compound & symmetry & system & functional & calculated minimum direct band gap [eV] \\
\hline
orthorhombic lead zirconium titanium oxide Pb3ZrTi2O9 & Cmmm & external pressure of 7.5 GPa & HSE06 & 3.281 \\